{"formula": "rubidium mercury oxide (Rb₂HgO₂)", "sg": "No. 139", "case": "(110) facet, 8.7 Å thick film", "xc": "MACE-MPA-0 (machine-learned potential)", "surface energy σ [J/m²]": 0.2}
{"formula": "intermetallic YRuZn₂(100) slab", "sg": "No. 139", "case": "6.0 Å thick film", "xc": "HSE06", "remark": "doubtful: it includes the strain energy of another functional's geometry", "surface energy σ [J/m²]": 1.6}
{"formula": "Ti₂AlN MAX phase(101̄0) slab", "case": "10.3 Å thick film", "xc": "HSE06", "remark": "doubtful: it includes the strain energy of another functional's geometry", "surface energy σ [J/m²]": 2.9}
{"formula": "KScSeTe(112̄0) slab", "sg": "No. 160", "case": "8.2 Å thick film", "xc": "HSE03", "remark": "doubtful: it includes the strain energy of another functional's geometry", "surface energy σ [J/m²]": 0.4}